Calculated properties

inner-sphere complexation of [Mn(H₂O)₆]²⁺ with I⁻ in water to give [MnI(H₂O)₅]⁺ and H₂O | ωB97M-V/C-PCM//B3LYP-D4 with no outer waters (remark: the same calculation in ωB97M-V/SMD missed its lab check) | log10 of the stability constant at 25 °C: 3.8
Al-terminated NiAl(100) with one Al atom in the surface plane replaced by H, H in a side position in the vacancy, including vacancy formation | BEEF-vdW on rescaled rev-vdW-DF2 geometries (remark: the same calculation in rev-vdW-DF2 missed its lab check on pure metals; the clean slab may be magnetic; metastable, as the impurity lies lower away from the site) | E_subst(H_Al) relative to ½ H₂(g) and Al(s): 0.89 eV
surface-fluorinated monoclinic HfO₂(001) bearing 7.6 bridging fluorine atoms per square nanometer, C atom (bonded to 3 H and Si; one of 2 alike) of intact adsorbed SiMe2(NMe2)2, areal coverage of 0.95 per square nanometer | r²SCAN ΔSCF on r²SCAN+rVV10 geometries (remark: not checked against measurements; one of several forms of this termination; the surface is metastable, as it has a lower form) | carbon 1s core-level shift (CLS) vs. the C atom with 3 H and one Si as nearest neighbours in the free SiMe2(NMe2)2 molecule: 0.35 eV | C 1s XPS binding energy shift due to initial-state effects, relative to C attached to 3 H and Si in bis(dimethylamino)dimethylsilane (BDMADMS) vapor: 1.18 eV | final-state screening contribution to the C 1s core-level shift vs C bound to 3 H and one Si in gaseous bis(dimethylamino)dimethylsilane: -0.83 eV
β-Si₃N₄(0001) slab with 6.0 NH₂ and 6.0 NH surface sites per nm², reaction B-N-H* + SiH2Cl2 → B-N-SiH2Cl* + HCl (next cycle's ligand exchange; following N-H* + BCl3 → N-BCl2* + HCl and then N-BCl2* + NH3 → N-BCl(NH2)* + HCl and then N-BCl(NH2)* + NH3 → N-B(NH2)2* + HCl; the grafted B is bonded to one NH of the surface), calculated in a cell of 1.50 square nanometers | transition-state theory on HSE06-D3(BJ)//r²SCAN+rVV10 (remark: r2SCAN+rVV10 missed its lab check on barriers; the products lie above the transition state) | common logarithm of the reaction rate in s⁻¹ per open site under 1 Torr of reactant gas at 100 °C: 2.8 | common logarithm of the reaction rate in s⁻¹ per open site under 1 Torr of reactant gas at 200 °C: 2.4 | common logarithm of the reaction rate in s⁻¹ per open site under 1 Torr of reactant gas at 300 °C: 2.1 | common logarithm of the reaction rate in s⁻¹ per open site under 1 Torr of reactant gas at 400 °C: 2.0 | common logarithm of the rate coefficient in s⁻¹ for reaction from the adsorbed state at T = 100 °C: 5.9 | common logarithm of the rate coefficient in s⁻¹ for reaction from the adsorbed state at T = 200 °C: 7.3
one NH₃ molecule on free-standing monolayer 1H-MoS₂ with a hole of one ring (three Mo and three S columns) | r²SCAN+rVV10 (remark: r2SCAN+rVV10 missed its lab check on the few such cases measured; the empty sheet may be in a higher spin state; one such state, which may not be the lowest) | energy relative to the free gas when chemisorbed: -2.17 eV
cassiterite (tin dioxide), chromium-for-tin substitution, charge -1, spin 3/2, about D2h symmetry, nucleus: Cr with 6 O at 2.02 to 2.03 Å, part of the defect and with the most spin | PBEsol on HSE06 geometries (remark: transition-metal guests' couplings missed their lab check; not a gapped ground state in this method; the orbital term is left out, and may be large) | A_iso(⁵³Cr): 23.4 MHz | axial part (A∥ − A_iso)/2 of the ⁵³Cr hyperfine tensor: -0.93 MHz
4H-silicon carbide, ruthenium-for-silicon substitution, 4H polytype, charge -1, spin 1/2, on the hexagonal site of Si, about Cs symmetry, nucleus: C with 4 Si at 1.88 to 1.90 Å, 4.77 Å from the atom with the most spin | hybrid DFT (HSE06) | ¹³C isotropic hyperfine parameter a_iso: 14.0 MHz | anisotropic ¹³C HFC A_aniso (A∥ = A_iso + 2A_aniso): 1.15 MHz | Voronoi spin population of the atom: 0.012 electrons | integrated s spin density inside the atomic PAW sphere: 0.002 electrons | net p-electron spin within the atom's projector augmented-wave sphere: 0.006 electrons
abstraction GaF₃(g) + SiCl₃(g) → GaF₂(g) + SiCl₃F(g) | transition-state theory with Eckart tunneling on CCSD(T)//ωB97X-D3(BJ) (remark: this method's rates of abstraction were about tenfold off measurements; overstated, as the saddle lies below the reactants; its basis overbinds saddles with such heavy atoms, so the barrier is probably too low) | log10 of the high-pressure-limit rate constant (cm³ molecule⁻¹ s⁻¹) at 100 °C: -12.4 | log10 of the high-pressure-limit rate constant (cm³ molecule⁻¹ s⁻¹) at 200 °C: -12.9 | log10 of the high-pressure-limit rate constant (cm³ molecule⁻¹ s⁻¹) at 300 °C: -13.2 | log10 of the high-pressure-limit rate constant (cm³ molecule⁻¹ s⁻¹) at 400 °C: -13.4
CuAu-I ordered InGaAs2 (space group P-4m2), Ta on Ga's site, net spin 0 μB at charge +2 and 1 μB at charge +1 | DFT (r2SCAN) | mass-weighted structural difference ΔQ = (Σ mi ΔR_i²)^½ between charge states +2 and +1: 1.42 amu^½ Å | ΔR_max between charge states +2 and +1: 0.04 Å
Pd-segregated Cu(001)/TiN(001) coincidence interface, solute at an Cu site, 0.9 Å from the interface plane, 0.83 nm² of interface per solute atom, matching 13:9 surface unit cells, rotated 33.7°, TiN at 1.5% and 1.5% strain | DFT (r2SCAN) (remark: not checked against measurements; an idealized interface, with no sites tried inside the TiN) | energy change on moving the solute from a substitutional site in bulk Cu to the segregation site: -0.21 eV
BP:Te (F-43m, [Te] = 2.7×10²¹ cm⁻³, 6.25% of the P sublattice), non-SOC calculation, ordered array of neutral impurities, host at its undoped r2SCAN lattice constants | TASK on r²SCAN geometries (remark: the same calculation in HSE06 missed its lab check) | optical effective mass of the undoped host in the rigid-band approximation at the same electron concentration: 0.418 m0 | rigid-band unscreened plasma energy of the pristine host at equal electron density: 2.97 eV
wurtzite AlN (space group P63mc), B on Al's site next to interstitial H, charge 0, spin 1/2, about Cs symmetry | PBEsol on HSE06 geometries (remark: this charge is never the stable one) | total spin population on the Al atoms: 0.26 electrons | total spin population on the B atoms: 0.44 electrons | total spin population on the H atoms: 0.03 electrons | total spin population on the N atoms: 0.27 electrons
amorphous In2O3, In atom (bonded to 6 O; 3.09 Å from the defect) at interstitial H (charge -1; as a hydroxyl; nearest metals In at 2.3 Å, In at 2.7 Å, In at 2.7 Å, In at 2.8 Å and In at 3.1 Å) | HSE06 on r²SCAN geometries (remark: such values missed their lab check, which had only other elements; a learned potential made the glass; it may ionize in a larger cell; metals trap two of the electrons, and in HSE06 such forms are almost never as stable as charge +1; includes a lasting rearrangement of the glass) | C_Q(¹¹⁵In): -339 MHz
decomposition of adsorbed SiH₃Cl to adsorbed SiH₂Cl and adsorbed H on silicon-terminated tetragonal WSi₂(112) with 9.6 extra silicon atoms preadsorbed per square nanometer, 1.24 nm² of surface per periodic cell | harmonic transition-state theory on r²SCAN+rVV10//rev-vdW-DF2 (remark: the same calculation in rev-vdW-DF2 missed its lab check on clean surfaces' barriers; the surface itself rearranges) | log₁₀ of the forward rate constant kf (s⁻¹) at 200 °C: 8.8 | log₁₀ of the forward rate constant kf (s⁻¹) at 300 °C: 9.3 | log₁₀ of the forward rate constant kf (s⁻¹) at 400 °C: 9.7 | log10(k_rev/s⁻¹) at 300 °C, per site at unit coverages: 0.7 | log10 of the reactive sticking coefficient at 300 °C: -1.2
quartz (silica) (space group P3₂21), aluminum-for-silicon substitution complexed with a hafnium-for-silicon substitution, 0 charge state, S = 1/2, symmetry close to C1 | DD-PBE0 on HSE06 geometries (remark: HSE06, which gave the structure, may spread the hole too far) | total spin population on the Al atoms: -0.01 electrons | total spin population on the Hf atoms: 0.00 electrons | total spin population on the O atoms: 1.02 electrons | total spin population on the Si atoms: 0.00 electrons
non-crystalline Ga-Zn oxide of metal composition Ga:Zn = 1:1, Zn atom (bonded to 4 O; 3.07 Å from the defect) at an O vacancy (charge 0; the missing O was bonded to 2 Ga and 1 Zn; nearest metals Ga at 1.4 Å, Zn at 1.8 Å, Ga at 2.0 Å, Zn at 3.1 Å and Zn at 3.2 Å) | LAK on r²SCAN geometries (remark: such values missed their lab check; a learned potential made the glass) | nuclear quadrupole coupling constant C_Q of ⁶⁷Zn: 21.5 MHz
CuCl(ads) on θ-CuAl₂(001) (Al-term., 19.2 H/nm² preadsorbed), 1.46 nm² of surface per periodic cell | rev-vdW-DF2 (remark: this method missed its lab check on clean surfaces) | binding energy to the surface (negative if bound): -3.67 eV
reaction Ru(Me-amd)2(CO)2* → Ru(Me-amd)2(CO)* + CO* on Ru(10-15) precovered with 11.8 H per nm², 1.69 nm² cell, Me-amd: N,N'-dimethylacetamidinate | RPBE//rev-vdW-DF2 (remark: any barrier to entering the layer is left out; DFT didn't follow the whole path) | transition-state energy relative to the gas-phase reactant: 0.48 eV
monoclinic zirconium dioxide, carbon-for-oxygen substitution complexed with a fluorine-for-oxygen substitution, q = 0, S = 1/2, 4-fold and 3-fold coordinated O sites with mean Zr–O distances of 2.21 and 2.09 Å, approximate C1 symmetry | hybrid DFT (HSE06) (remark: this charge is never the stable one) | total spin population on the C atoms: 0.68 electrons | total spin population on the F atoms: 0.00 electrons | total spin population on the O atoms: 0.17 electrons | total spin population on the Zr atoms: 0.14 electrons
S on C's site with added H near the interface of SiO2 on 4H-SiC(11-20), 2.2 Å into the 4H-SiC from interface 1 | HISS (remark: one site in one model; includes a wider rearrangement of the stack; the same calculation in HSE06 missed its lab check) | (+2/+1) charge transition level above the VBM of 4H-SiC: 0.48 eV
amorphous InGaZnO_x (In/Ga/Zn molar ratio 2/1/3), In atom (bonded to 6 O; 2.45 Å from the defect) at interstitial H (charge +1; as a hydroxyl; nearest metals Zn at 2.4 Å, Ga at 2.4 Å, In at 2.4 Å, Zn at 2.6 Å and In at 2.7 Å) | DFT (r2SCAN) (remark: not checked against measurements; a learned potential made the glass; includes a lasting rearrangement of the glass; without the cell's charged background, about 0.2 eV higher per unit of positive charge; with the core hole its sign may differ) | initial-state In 1s core-level shift (CLS) from the mean In binding energy in the defect-free film: -0.11 eV | change in the atom's initial-state In 1s binding energy on introducing the defect: 0.14 eV
near-interface V_O, amorphous SiO₂ on 1L MoS₂, site in the amorphous SiO₂ film, 6.1 Å off interface 1, CN = 2 (Si) | HSE06+D3(BJ) (remark: one site in one model) | net spin moment, q = +1: 1 Bohr magnetons | minimum Si–Si distance across the vacancy (q = +1): 4.02 Å | maximum on-site spin moment from Hirshfeld partitioning, on Si, charge state +1: 0.66 Bohr magnetons
protolytic elimination of HCl from Al(OH)₂Cl + H₂O to form Al(OH)₃ in the gas phase | ωB97X-D3(BJ) | first reactant's reacting Al–Cl bond length: 2.08 Å | Al–Cl Mayer bond order in the first reactant (reacting bond): 1.20 | Al Hirshfeld charge (first reactant): 0.67 e | length of the reacting H–O bond in the second reactant: 0.96 Å | Mayer bond order of the reacting H-O bond in the second reactant: 1.00
non-crystalline In-Zn oxide of metal composition In:Zn = 1:5, Zn atom (bonded to 4 O; 3.42 Å from the defect) at an O vacancy (charge +2; the missing O was bonded to 4 Zn; nearest metals Zn at 1.9 Å, Zn at 2.0 Å, Zn at 2.1 Å, Zn at 2.9 Å and Zn at 3.3 Å) | DFT (r2SCAN) (remark: not checked against measurements; a learned potential made the glass; without the cell's charged background, about 0.2 eV higher per unit of positive charge; with the core hole its sign may differ) | initial-state Zn 1s core-level shift (CLS) from the mean Zn binding energy in the defect-free film: 0.04 eV | change in the atom's initial-state Zn 1s binding energy on introducing the defect: 0.01 eV